Calculated properties

- Hg₂RbBr₅ (No. 140), no spin: r2SCAN+rVV10 formation energy per atom -0.87 eV per atom
- WLiS₂ (No. 11): DFT-r2SCAN formation energy per atom -0.97 eV per atom
- Ga₈Eu₃ (No. 71): DFT-r2SCAN formation energy per atom -0.58 eV per atom
- ZnSmCsTe₃ (No. 63): DFT-r2SCAN formation energy per atom -1.33 eV per atom
- ordered Gd₄Mg₀.₅Zn₀.₅ (No. 123): DFT-PBE formation energy per atom -0.08 eV per atom
- PtNbGe (No. 62): DFT-PBE formation energy per atom -0.54 eV per atom
- Mn₃CoO₄ (No. 6): r2SCAN+U formation energy per atom -1.78 eV per atom
- CaSiN2 (P3121): DFT-r2SCAN formation energy per atom -1.44 eV per atom
- Mn₂RbF₆ (No. 166): r2SCAN+U formation energy per atom -2.93 eV per atom
- OsTi₆As (No. 200): DFT-PBE formation energy per atom -0.42 eV per atom
- CrB-type NbB (Cmcm): DFT-PBE formation energy per atom -0.80 eV per atom
- Co7Ni (Im-3m): DFT-PBE formation energy per atom 0.09 eV per atom
- FeMn₅Si₂ (No. 123): DFT-r2SCAN formation energy per atom -0.22 eV per atom
- CuAs₂F₇ (No. 8): r2SCAN+rVV10 formation energy per atom -1.99 eV per atom
- KTlCl4 (I41/a): DFT-PBE formation energy per atom -1.19 eV per atom
- Y2(OH)2F4·3H2O (C2/m): r2SCAN+rVV10 formation energy per atom -2.28 eV per atom
- bismuth oxyfluoride (No. 166): DFT-PBE formation energy per atom -1.74 eV per atom
- strontium tantalum oxynitride (No. 19): r2SCANh formation energy per atom -2.68 eV per atom
- BeCo₂Hf (No. 225): DFT-r2SCAN formation energy per atom -0.19 eV per atom
- Y₈As₃I₈ (No. 166): DFT-PBE formation energy per atom -1.37 eV per atom
- AlBe₂RbF₈ (No. 147): DFT-r2SCAN formation energy per atom -3.59 eV per atom
- Mn₃O₂F₄ (No. 92): r2SCAN+U formation energy per atom -2.54 eV per atom
- LiBeSb (F-43m): DFT-r2SCAN formation energy per atom -0.24 eV per atom
- Mg₃OC₂N₄ (No. 164): DFT-r2SCAN formation energy per atom -1.17 eV per atom